Compound & Space group & Method & Result \\
\hline
Sb2OSSe & C2/m & HSE06+D3 & volume 23 Å³ per atom \\
Ga$_5$YZn & P4/mmm, no. 123 & DFT-r2SCAN & density of states within about 0.4 eV of the Fermi level 0.325 states/eV per atom \\